- ordered Hf0.25Zr0.75O2 (Pmm2), +2.25% shear deformation between [100] and [010]: DFT-PBE strain energy E_s 2.852 meV atom⁻¹, shearing stress 3.537 GPa
- NiO8Cl2, free-standing 2D crystal, biaxially strained in plane by -0.5%: MACE-MPA-0 (machine-learned potential) strain energy E_s 0.153 meV atom⁻¹, mean in-plane 2D stress (positive = tensile) -0.266 N/m